DFT results

With r²SCAN, we obtain for Ba6O8Zr in Fm-3m a density of 5.54 g/cm³, a signed distance to the hull of all other phases (positive above) of 57 meV atom⁻¹ and a cohesive energy of 5.70 eV/atom.